Computed values

According to r²SCAN+rVV10, C5RuSe5 (C2/c, No. 15) (2 GPa) has an effective mass of electrons of 4.23 m₀.
According to HSE, V7Rh (Im-3m) (remark: without LO-TO splitting) has an ω_max(Γ) of 304 cm⁻¹.